DFT results

BEEF-vdW run on Rb2K2HgP2 (R-3m) finished: electron effective mass = 0.28 m_0